First-principles data

alpha-Ti [P6$_3$/mmc], substitutional hafnium atom, +1.6% (0001) epitaxial strain, dopant fraction 1/36; DFT (PBE) (remark: doubtful: it includes the strain energy of another functional's geometry); substitution energy 0.15 eV
WSSe [P3m1], substitutional phosphorus impurity at the selenium site (site 1 of 4), site fraction 1/12; PET-OMat-S+D3(BJ) (machine-learned potential); substitution energy 0.82 eV